DFT results

NaTaN2 (R-3m) | G0W0 with the Bethe-Salpeter equation (from r2SCAN) | energy of the lowest-lying direct excitonic state at the G₀W₀+BSE level: 2.75 eV | calculated exciton binding energy included in the optical gap: 0.19 eV
AgCr₃O₈ (C2/m) | r2SCAN+U with the gap of HSE06, with independent particles | extinction coefficient k of the film at 248 nm: 1.37 | 248 nm refractive index (RI) of the film: 2.47
KTa₂Se₄ (Pm) | r2SCAN+rVV10 | B0: 41 GPa
Cu₂ZnSnTe₂Se₂(01-1) slab (P1) | r2SCAN+rVV10 (remark: may be polar) | surface energy σ: 0.52 J/m²
HfZr₂N₄ (Pnma) | r2SCAN meta-GGA | ΔHf: -1.83 eV per atom
Mg₂InSbN₄ (Pc), temperature: 300 | HSE06 hybrid DFT | highest principal lattice thermal conductivity at 300 K from the Peierls–Boltzmann equation with the HSE06 hybrid functional: 43.19 W/mK | mean phonon thermal conductivity κph at 300 K for isotopically pure material (Boltzmann transport, HSE06): 39.83 W/mK | four-phonon scattering fraction for heat-carrying phonons at 300 K (BTE, HSE06): 2.7 % | thermal-conductivity-weighted median phonon mean free path at 300 K from HSE06 BTE calculations: 332.3 nm | lattice thermal conductivity κa at 300 K (Boltzmann transport, HSE06 hybrid functional): 35.36 W/mK | κL along b at 300 K (BTE, HSE06): 39.03 W/mK
AgHg₂GaTe₄ (I-42m), temperature: 300, mass of: Hg, mass: 107.9 | Boltzmann equation in the hybrid HSE06, with Hg's mass set to 107.9 | average κL at 300 K (HSE06 BTE, one element's mass modified): 1.45 W/mK | κL along the highest-κL direction with one element's mass modified (BTE, HSE06, 300 K): 1.49 W/mK | phonon thermal conductivity κph in the lowest-κ direction at 300 K, from the Boltzmann equation with the HSE06 hybrid functional and a modified mass for one element: 1.38 W/mK | κph along the most conductive direction divided by κph along the least conductive at 300 K (Peierls–Boltzmann equation, HSE06, one element's mass artificially changed): 1.08 | average κL without isotope scattering at 300 K (HSE06 BTE, one element's mass modified): 1.46 W/mK | mean relative phonon linewidth at 300 K (BTE, HSE06, one element's mass changed): 4.70 %
PtInGe (P4/nmm), (100) surface | r2SCAN+rVV10 | workfunction: 4.62 eV